Simulation summary

Q: What does DD-RSH-CAM give for a Ga-on-Si substitution (Ga_Si) in zircon-type HfO4Si (remark: this charge state isn't settled)?
A: The displacement of Ga from the lattice site in charge state +1 is 0.33 angstrom.